Computed values

- [Ba(C4H4O6)(H2O)7] dissolved in water, distorted bicapped square antiprismatic, singlet, ligand bound by 2 alcohol OH and 1 carboxyl O, protonated at coordinated alcohol O ×2; ligand, in any protonation state: L-tartrate: B3LYP-D4/C-PCM with no outer waters shortest bond length from Ba to the ligand's alcohol OH 2.847 Å, longest bond length from Ba to the ligand's alcohol OH 2.921 Å, barium–carboxyl oxygen bond length 3.010 Å, shortest Ba–OH2 bond length 2.829 Å, longest Ba–OH2 bond length 2.921 Å